First-principles data

formula & case & functional & remark & integrated IR absorption intensity per cell, polarised along the surface normal [km/mol] \\
\hline
hydroxylated α-cristobalite SiO$_{2}$(101) (single silanols, 4.9 OH/nm²) & band of the O-H stretch of hydrogen-bonded OH bonded to Hf and Si (one mode per cell) at the reacting site after the step O-HfCl3* + H2O2 → O-HfCl2(OOH)* + HCl (earlier: HfCl4 binds at O-H and loses Cl as HCl), in-plane cell area of 1.6 nm² & rev-vdW-DF2 & not checked against measurements; the product may have lower forms & 4.4 \\